Calculated properties

Compound, Symmetry, System, Theory, Remark, A_dip(⁴⁷Ti) (A∥ = A_iso + 2A_dip) [MHz]
orthorhombic HfO2, Pca21, "F–Ti complex (F_O–Ti_Hf), charge -1, spin 1, on the O site with 3 Hf at a mean 2.10 Å, about C1 symmetry, nucleus: Ti with 6 O at 2.16 to 2.39 Å and 1 F at 2.20 Å, part of the defect and with the most spin", r²SCAN on HSE06 geometries, "transition-metal guests' couplings missed their lab check; the electron may be partly the host's own; the orbital term is left out, and may be large; in a test radical the isotropic part was over 25% off the all-electron value", -2.19